{"compound": "AuCu3O2", "space_group": "#3", "method": "DFT-r2SCAN", "electron effective mass m* [mₑ]": 1.23}
{"compound": "NaKO", "space_group": "#160", "method": "DFT-HSE06", "calculated E_g^dir [eV]": 2.961}